Calculated properties

Within PBEsol, harmonic, Na4WO5 [I4] is found to have a lowest zone-centre optic phonon wavenumber calculated with PBEsol (negative when imaginary) of 142 1/cm, a PBEsol wavenumber of the highest mode at q = 0 with no LO-TO correction of 803 1/cm, a lowest phonon frequency at cell-doubling q-points (PBEsol, negative if imaginary) of 60 1/cm, an ω_max (PBEsol phonons) of 834 1/cm, an average phonon wavenumber in GGA-PBEsol of 312 1/cm and an ω_upper/ω_lower for the first phonon band gap (PBEsol, 1 if none) of 1.06. Within PBEsol, harmonic, Ba2SrAg3Sb3 [P6_322, hexagonal] (element: Sr) is found to have a lowest zone-centre optic phonon wavenumber calculated with PBEsol (negative when imaginary) of 43 1/cm, a PBEsol wavenumber of the highest mode at q = 0 with no LO-TO correction of 171 1/cm, a lowest phonon frequency at cell-doubling q-points (PBEsol, negative if imaginary) of 35 1/cm, a most negative imaginary-mode wavenumber calculated with the PBEsol functional (0 if none) of 0 1/cm, an ω_max (PBEsol phonons) of 171 1/cm and an average phonon wavenumber in GGA-PBEsol of 93 1/cm. Within PBEsol, harmonic, Li2GeAs [R-3m] is found to have a lowest zone-centre optic phonon wavenumber calculated with PBEsol (negative when imaginary) of 15 1/cm, a PBEsol wavenumber of the highest mode at q = 0 with no LO-TO correction of 393 1/cm, a lowest phonon frequency at cell-doubling q-points (PBEsol, negative if imaginary) of -31 1/cm, a most negative imaginary-mode wavenumber calculated with the PBEsol functional (0 if none) of -31 1/cm and an ω_max (PBEsol phonons) of 425 1/cm. Na2S [P-62m, hexagonal] was studied in PBEsol, harmonic, where its lowest zone-centre optic phonon wavenumber calculated with PBEsol (negative when imaginary) equals 71 1/cm, its PBEsol wavenumber of the highest mode at q = 0 with no LO-TO correction equals 251 1/cm, its lowest phonon frequency at cell-doubling q-points (PBEsol, negative if imaginary) equals 65 1/cm, its most negative imaginary-mode wavenumber calculated with the PBEsol functional (0 if none) equals 0 1/cm, its ω_max (PBEsol phonons) equals 293 1/cm and its average phonon wavenumber in GGA-PBEsol equals 162 1/cm. PaTcP [P6_3/mmc, hexagonal] was studied in PBEsol, harmonic, where its lowest zone-centre optic phonon wavenumber calculated with PBEsol (negative when imaginary) equals 80 1/cm, its PBEsol wavenumber of the highest mode at q = 0 with no LO-TO correction equals 367 1/cm, its lowest phonon frequency at cell-doubling q-points (PBEsol, negative if imaginary) equals -107 1/cm, its most negative imaginary-mode wavenumber calculated with the PBEsol functional (0 if none) equals -107 1/cm and its ω_max (PBEsol phonons) equals 383 1/cm. PbMgO3 [R3c] (element: Pb) was studied in PBEsol, harmonic, where its lowest zone-centre optic phonon wavenumber calculated with PBEsol (negative when imaginary) equals 129 1/cm, its PBEsol wavenumber of the highest mode at q = 0 with no LO-TO correction equals 563 1/cm, its lowest phonon frequency at cell-doubling q-points (PBEsol, negative if imaginary) equals 77 1/cm, its most negative imaginary-mode wavenumber calculated with the PBEsol functional (0 if none) equals 0 1/cm, its ω_max (PBEsol phonons) equals 585 1/cm and its average phonon wavenumber in GGA-PBEsol equals 328 1/cm. SrY2Al2O7 [I4/mmm, tetragonal] was studied in PBEsol, harmonic, where its lowest zone-centre optic phonon wavenumber calculated with PBEsol (negative when imaginary) equals 89 1/cm, its PBEsol wavenumber of the highest mode at q = 0 with no LO-TO correction equals 733 1/cm, its lowest phonon frequency at cell-doubling q-points (PBEsol, negative if imaginary) equals -129 1/cm, its most negative imaginary-mode wavenumber calculated with the PBEsol functional (0 if none) equals -129 1/cm and its ω_max (PBEsol phonons) equals 806 1/cm. Within PBEsol, harmonic, PaAg2 [R-3m, rhombohedral] (element: Pa) is found to have a lowest zone-centre optic phonon wavenumber calculated with PBEsol (negative when imaginary) of 55 1/cm, a PBEsol wavenumber of the highest mode at q = 0 with no LO-TO correction of 151 1/cm, a lowest phonon frequency at cell-doubling q-points (PBEsol, negative if imaginary) of 28 1/cm, a most negative imaginary-mode wavenumber calculated with the PBEsol functional (0 if none) of 0 1/cm, an ω_max (PBEsol phonons) of 159 1/cm and an average phonon wavenumber in GGA-PBEsol of 98 1/cm. Within PBEsol, harmonic, BiZnO2Cl [P4mm, tetragonal] is found to have a lowest zone-centre optic phonon wavenumber calculated with PBEsol (negative when imaginary) of 105 1/cm, a PBEsol wavenumber of the highest mode at q = 0 with no LO-TO correction of 483 1/cm, a lowest phonon frequency at cell-doubling q-points (PBEsol, negative if imaginary) of 27 1/cm, a most negative imaginary-mode wavenumber calculated with the PBEsol functional (0 if none) of 0 1/cm, an ω_max (PBEsol phonons) of 553 1/cm and an average phonon wavenumber in GGA-PBEsol of 242 1/cm. Tl2CdSnTe4 [I-42m, tetragonal] (element: Tl) was studied in PBEsol, harmonic, where its lowest zone-centre optic phonon wavenumber calculated with PBEsol (negative when imaginary) equals 24 1/cm, its PBEsol wavenumber of the highest mode at q = 0 with no LO-TO correction equals 183 1/cm, its lowest phonon frequency at cell-doubling q-points (PBEsol, negative if imaginary) equals 18 1/cm, its most negative imaginary-mode wavenumber calculated with the PBEsol functional (0 if none) equals 0 1/cm, its ω_max (PBEsol phonons) equals 183 1/cm and its average phonon wavenumber in GGA-PBEsol equals 78 1/cm. RbAlGe2O6 [Cmcm, orthorhombic] was studied in PBEsol, harmonic, where its lowest zone-centre optic phonon wavenumber calculated with PBEsol (negative when imaginary) equals 24 1/cm, its PBEsol wavenumber of the highest mode at q = 0 with no LO-TO correction equals 721 1/cm, its lowest phonon frequency at cell-doubling q-points (PBEsol, negative if imaginary) equals 16 1/cm, its most negative imaginary-mode wavenumber calculated with the PBEsol functional (0 if none) equals 0 1/cm, its ω_max (PBEsol phonons) equals 721 1/cm and its average phonon wavenumber in GGA-PBEsol equals 398 1/cm. LuO(OH) [Pca21] was studied in PBEsol, harmonic, where its lowest zone-centre optic phonon wavenumber calculated with PBEsol (negative when imaginary) equals 91 1/cm, its PBEsol wavenumber of the highest mode at q = 0 with no LO-TO correction equals 3500 1/cm, its lowest phonon frequency at cell-doubling q-points (PBEsol, negative if imaginary) equals 41 1/cm, its most negative imaginary-mode wavenumber calculated with the PBEsol functional (0 if none) equals 0 1/cm, its ω_max (PBEsol phonons) equals 3507 1/cm and its average phonon wavenumber in GGA-PBEsol equals 632 1/cm.